Crystal & Symmetry & Theory & Result \\
\hline
Sc12Co6Si & Im-3 & r²SCAN & number of 3d electrons per scandium atom in filled states 1.9; band center ε_3d − E$_F$ of occupied Sc states -1.54 eV; number of 3d electrons per cobalt atom in filled states 8.0; band center ε_3d − E$_F$ of occupied Co states -1.93 eV; number of 3p electrons per silicon atom in filled states 3.6; band center ε_3p − E$_F$ of occupied Si states -2.37 eV \\
C4H10O & P1 & r2SCAN+rVV10 & number of 2p electrons per carbon atom in filled states 3.1; carbon 2p band centre (filled states only, valence band top at zero) -3.70 eV; number of 1s electrons per hydrogen atom in filled states 0.7; hydrogen 1s band centre (filled states only, valence band top at zero) -4.06 eV; number of 2p electrons per oxygen atom in filled states 4.8; oxygen 2p band centre (filled states only, valence band top at zero) -3.01 eV \\
Al$_2$Cu$_9$La & I4$_1$/amd & r²SCAN & number of 5d electrons per lanthanum atom in filled states 2.5; band center ε_5d − E$_F$ of occupied La states -2.50 eV; number of 4f electrons per lanthanum atom in filled states 0.2; band center ε_4f − E$_F$ of occupied La states -2.21 eV; number of 3d electrons per copper atom in filled states 9.7; band center ε_3d − E$_F$ of occupied Cu states -3.25 eV \\
Pd$_3$CoAg$_3$O$_8$ & C2/m & r2SCAN+U & number of 2p electrons per oxygen atom in filled states 4.9; band center ε_2p − E$_F$ of occupied O states -4.69 eV \\
Ba3SrTc2N6 & P-3m1 & r²SCAN & number of 5p electrons per barium atom in filled states 6.0; barium 5p band centre (filled states only, valence band top at zero) -12.81 eV; number of 4d electrons per technetium atom in filled states 5.0; technetium 4d band centre (filled states only, valence band top at zero) -3.61 eV; number of 2p electrons per nitrogen atom in filled states 4.2; nitrogen 2p band centre (filled states only, valence band top at zero) -2.57 eV \\
C$_{10}$H$_9$NO$_6$ & P-1 & r2SCAN+rVV10 & number of 2p electrons per carbon atom in filled states 2.6; carbon 2p band centre (filled states only, valence band top at zero) -4.43 eV; number of 1s electrons per hydrogen atom in filled states 0.7; hydrogen 1s band centre (filled states only, valence band top at zero) -4.72 eV; number of 2p electrons per oxygen atom in filled states 4.4; oxygen 2p band centre (filled states only, valence band top at zero) -2.89 eV \\
MoCdTlF$_6$ & P-31c & r2SCAN+U & number of 4d electrons per molybdenum atom in filled states 3.8; molybdenum 4d band centre (filled states only, valence band top at zero) -2.42 eV; number of 2p electrons per fluorine atom in filled states 5.7; fluorine 2p band centre (filled states only, valence band top at zero) -4.30 eV \\
Rh$_3$La$_6$Te & P2$_1$/m & r²SCAN & number of 5s electrons per tellurium atom in filled states 1.7; band center ε_5s − E$_F$ of occupied Te states -11.92 eV; number of 5p electrons per tellurium atom in filled states 4.5; band center ε_5p − E$_F$ of occupied Te states -3.67 eV \\
RuBaOF$_4$ & Pbcm & r²SCAN & number of 5p electrons per barium atom in filled states 5.9; barium 5p band centre (filled states only, valence band top at zero) -11.79 eV; number of 4d electrons per ruthenium atom in filled states 5.8; ruthenium 4d band centre (filled states only, valence band top at zero) -3.67 eV; number of 2p electrons per oxygen atom in filled states 4.8; oxygen 2p band centre (filled states only, valence band top at zero) -4.77 eV \\
C$_4$H$_{16}$Fe$_3$N$_4$Se$_4$ & C2/c & r2SCAN+rVV10 & number of 2p electrons per nitrogen atom in filled states 4.0; nitrogen 2p band centre (filled states only, valence band top at zero) -6.94 eV; number of 1s electrons per hydrogen atom in filled states 0.5; hydrogen 1s band centre (filled states only, valence band top at zero) -7.26 eV; number of 3d electrons per iron atom in filled states 6.3; iron 3d band centre (filled states only, valence band top at zero) -3.79 eV \\
Rb$_2$OHBr & P2$_1$/m & r2SCAN+rVV10 & number of 4p electrons per bromine atom in filled states 5.8; bromine 4p band centre (filled states only, valence band top at zero) -1.27 eV \\
Zn$_2$Pd$_3$La & P6/mmm & r²SCAN & number of 3d electrons per zinc atom in filled states 10; band center ε_3d − E$_F$ of occupied Zn states -7.47 eV \\
Au$_6$RhTi$_2$ & C2/m & r²SCAN & number of 3d electrons per titanium atom in filled states 2.8; band center ε_3d − E$_F$ of occupied Ti states -2.55 eV; number of 4d electrons per rhodium atom in filled states 8.5; band center ε_4d − E$_F$ of occupied Rh states -2.81 eV; number of 5d electrons per gold atom in filled states 9.6; band center ε_5d − E$_F$ of occupied Au states -5.06 eV \\
Y5Rh2Ga & I4/mcm & r²SCAN & number of 4p electrons per gallium atom in filled states 2.7; band center ε_4p − E$_F$ of occupied Ga states -1.59 eV \\
Pd$_4$MgLa & F-43m & r²SCAN & number of 5d electrons per lanthanum atom in filled states 2.4; band center ε_5d − E$_F$ of occupied La states -2.44 eV; number of 4f electrons per lanthanum atom in filled states 0.2; band center ε_4f − E$_F$ of occupied La states -2.16 eV; number of 4d electrons per palladium atom in filled states 9.3; band center ε_4d − E$_F$ of occupied Pd states -2.73 eV \\
Ni$_3$CoZr$_2$Si$_4$ & P-4m2 & r²SCAN & number of 3p electrons per silicon atom in filled states 3.0; band center ε_3p − E$_F$ of occupied Si states -4.25 eV \\
La3Pt4Si4 & Immm & r²SCAN & number of 3p electrons per silicon atom in filled states 2.9; band center ε_3p − E$_F$ of occupied Si states -3.38 eV \\
orthorhombic TeF$_6$ & - & r2SCAN+rVV10 & number of 5s electrons per tellurium atom in filled states 0.7; tellurium 5s band centre (filled states only, valence band top at zero) -8.24 eV; number of 5p electrons per tellurium atom in filled states 1.0; tellurium 5p band centre (filled states only, valence band top at zero) -4.25 eV; number of 2p electrons per fluorine atom in filled states 5.5; fluorine 2p band centre (filled states only, valence band top at zero) -1.46 eV \\
CaLa3Mn4O12 & Pm & r2SCAN+U & number of 2p electrons per oxygen atom in filled states 5.0; band center ε_2p − E$_F$ of occupied O states -3.93 eV \\
RuMgLa$_2$Ba & P4/mmm & r²SCAN & number of 5p electrons per barium atom in filled states 5.9; band center ε_5p − E$_F$ of occupied Ba states -14.41 eV; number of 5d electrons per lanthanum atom in filled states 2.5; band center ε_5d − E$_F$ of occupied La states -1.58 eV; number of 4f electrons per lanthanum atom in filled states 0.2; band center ε_4f − E$_F$ of occupied La states -1.42 eV \\
La2SiO4(CN2) & P-1 & r²SCAN & number of 2p electrons per carbon atom in filled states 1.9; carbon 2p band centre (filled states only, valence band top at zero) -4.47 eV; number of 2p electrons per oxygen atom in filled states 4.9; oxygen 2p band centre (filled states only, valence band top at zero) -3.01 eV; number of 2p electrons per nitrogen atom in filled states 3.8; nitrogen 2p band centre (filled states only, valence band top at zero) -2.76 eV \\
SnSO$_4$ & P2$_1$/c & r²SCAN & number of 5s electrons per tin atom in filled states 1.8; tin 5s band centre (filled states only, valence band top at zero) -2.80 eV; number of 5p electrons per tin atom in filled states 0.9; tin 5p band centre (filled states only, valence band top at zero) -3.69 eV; number of 3p electrons per sulfur atom in filled states 1.2; sulfur 3p band centre (filled states only, valence band top at zero) -6.65 eV \\
Sn$_2$In$_3$RhCa$_3$ & P-62m & r²SCAN & number of 5s electrons per tin atom in filled states 1.5; band center ε_5s − E$_F$ of occupied Sn states -7.20 eV; number of 5p electrons per tin atom in filled states 3.5; band center ε_5p − E$_F$ of occupied Sn states -1.90 eV \\
ThAg$_2$Br$_6$ & Pnnm & r2SCAN+rVV10 & number of 4d electrons per silver atom in filled states 9.9; silver 4d band centre (filled states only, valence band top at zero) -2.28 eV; number of 6d electrons per thorium atom in filled states 2.1; number of 5f electrons per thorium atom in filled states 0.7; thorium 5f band centre (filled states only, valence band top at zero) -1.75 eV; number of 4p electrons per bromine atom in filled states 5.3 \\